Pd4S (P-421c) was studied in PBEsol, where its mean density of states in a window of roughly ±0.4 eV centred on EF equals 0.593 states/eV per atom.